AuAgSn4 [P2/m] was studied in LDA (VWN), where its computed energy gap equals 0.00 eV. Within PBE0, magnesium cyanamide [R3̄m, #166] is found to have a computed energy gap of 5.79 eV. Sc2SSe2 [Immm] (at 2 GPa) was studied in DFT (LDA), where its computed energy gap equals 0.00 eV. Within DFT-HSE06, Mg₂CoZn₂Hg [C2/m, #12] is found to have a computed energy gap of 0.00 eV. Within GW (G₀W₀@r2SCAN), YScGe2O7 [C2] is found to have a computed energy gap of 6.57 eV. ordered Ir₃Si₀.₅Ge₀.₅ [I4̄2m, #121] (+1.5% uniaxial strain along [001]) was studied in DFT-HSE06, where its computed energy gap equals 0.00 eV. stannite Cu₂HgSiTe₄ (+3% biaxial strain in the (110) plane, other dimensions held) was studied in HISS+SOC, where its computed energy gap equals 0.75 eV. Within PBE0, BaAu₂O₄ [I4₁/a, #88] is found to have a computed energy gap of 3.84 eV. Within HSE06+D3(BJ), aluminum sulfide [C2/m, #12] (-1% biaxial strain in the (001) plane) is found to have a computed energy gap of 3.23 eV. As measured, unstrained Al2S3 (wurtzite) has a band gap of 4.1 eV (298 K). Within DFT (LDA), CuYIn [P63/mmc] is found to have a computed energy gap of 0.00 eV. ZrCo₂P₂ [P3̄m1, #164] (at 4.5 GPa) was studied in r2SCAN+rVV10, where its computed energy gap equals 0.00 eV. Within DFT-HSE06, MgPtPd₂ [P4/mmm, #123] (+2% biaxial strain in the (001) plane, other dimensions held) is found to have a computed energy gap of 0.00 eV.